First-principles data

Crystal; Space group; System; experiment; Functional; Remark; Calculated band gap [eV]
BiSbSTeSe; Cm; -1% equibiaxial strain in (100); -; vdW-DF; -; 0.50
B3 magnesium selenide; -; -; band gap 4.05 eV (zinc blende, 300 K); DD-RSH-CAM; -; 4.30
dialuminum tritelluride; I4₁md; -; Al2Te3 (phase not stated): band gap 2.5 eV; HSE06; -; 2.32
Ca₆Sn₂NF; Fm3̄m; -; -; PBEsol; doubtful: the gap is so narrow that the bands may be crossed or inverted; 0.06
iridium diboride; Pmmn; -; -; AM05; -; 0.00
thallium metaniobate; P4mm; -; -; PBEsol; doubtful: it relaxed to a cell whose proportions differ from the given one's by over 8%; 1.34
NaCuHgSnSe4; I-4; +2.4% biaxial strain in the (110) plane; -; r2SCAN+rVV10; doubtful: the gap is so narrow that the bands may be crossed or inverted; 0.05
In₃AlAs₂Sb₂; Fmm2; -; -; HSE06; -; 0.50